DFT results

crystal, symmetry, system, method, remark, result
PtSnS4, No. 10, under biaxial strain of +0.5% in the (100) plane, PET-OMat-S+D3(BJ) (machine-learned potential), -, lowest optical phonon frequency at Γ (imaginary shown as negative) 103.5 cm-1
Co2Sc2Ba4O9, No. 69, -, PBE+U, -, largest single-site spin moment (m_max) 2.490 Bohr magnetons
NiCo4Ti9Ge8, No. 71, -, DFT-PBE, -, unit cell dimension a 3.675 Å; unit-cell parameter b 8.846 Å; cell length c 20.04 Å
GaIn2PSb2, No. 119, uniaxial [001] strain of +1%, DFT-PBEsol, without LO-TO splitting, highest-frequency Γ mode without LO–TO splitting 284 cm-1